We ran HSE06 on r²SCAN geometries on an O atom (bonded to 1 In, 1 Ga and 2 Zn; 3.07 Å from the defect) at interstitial H (charge +1; as a hydroxyl; nearest metals Ga at 2.4 Å, Zn at 2.4 Å, Zn at 2.5 Å, Zn at 2.8 Å and Ga at 2.9 Å) in am-InGaZnO4 (remark: such values missed their lab check; a learned potential made the glass; the sign means little, as η is near 1) and found that its quadrupole coupling C_Q of ¹⁷O is -3.23 MHz.